1. MgCaSe2 (#12): LDA formation energy -1.6 eV per atom
2. VMnSi2 (F-43m): MACE-MPA-0 (machine-learned potential) (remark: without LO-TO splitting) highest zone-center phonon 338 cm⁻¹